Simulation summary

CeCoSi [No. 62] by r²SCAN -> site magnetic moment (max.) 1.16 μB, μ0M 0.19 T, magnitude of the spin polarization at the Fermi level 15 %, energy advantage of parallel spin alignment over the best alternative arrangement 8 meV per magnetic atom
HfCuAl [No. 63] by r²SCAN -> site magnetic moment (max.) 0.38 μB, μ0M 0.00 T, magnitude of the spin polarization at the Fermi level 0.0 %, energy advantage of parallel spin alignment over the best alternative arrangement -3 meV per magnetic atom